| Crystal | System | Theory | Remark | Transition level above valence band of amorphous InGaZnO4 (+3/+2) [eV] |
|---|---|---|---|---|
| O vacancy next to 2 N incorporated in place of 2 O near the interface of an amorphous SiO₂ film on amorphous InGaZnO₄ in model 2 | 0.5 Å into the amorphous InGaZnO4 from interface 2 | HSE06 | one site in one model; a metastable level; the glass itself may hold the carrier; involves a charge at which two N have bonded as N2 or its anion; a nearby site is lower; a lower state of another sort isn't counted; the defect moves or rebonds away from this site; includes a wider rearrangement of the stack; an unsure charge correction; this method missed its lab check | 2.14 |